| Formula | Symmetry | System | Functional | Remark | Result |
|---|---|---|---|---|---|
| α-cristobalite SiO2(101) with 4.9 single silanols per nm² | - | band of the symmetric C-H stretch of CH3 bonded to Si (3 modes per cell) at the reacting site before the step O-SiMe3* + HfCl4 → O-HfCl3* + SiMe3Cl (earlier: SiMe3(NMe2) binds at O-H and loses NMe2 as HNMe2), 1.6 nm² cell | DFT (PBEsol) | not checked against measurements; rough, from few k-points | infrared intensity per cell, sum of the two in-plane polarizations 6.9 km/mol |
| cubic MgO | Fm-3m, no. 225 | complex formed by a titanium substitutional on magnesium and an aluminum substitutional on magnesium, charge +1, spin 1, about C2v symmetry, nucleus: Ti with 6 O at 2.14 to 2.17 Å, part of the defect and with the most spin | hybrid DFT (HSE06) | not checked against measurements | CQ(⁴⁷Ti) -32.7 MHz; asymmetry of the EFG tensor 0.01 |